GLLB-SC gives PbHgSSe [P3m1] (at 2 GPa) a computed direct band gap of 0.892 eV. WC predicts that ordered Mg0.5Cd0.5ZnSiO4 [C2] (-0.5% biaxial strain in the (010) plane) has a computed direct band gap of 2.736 eV.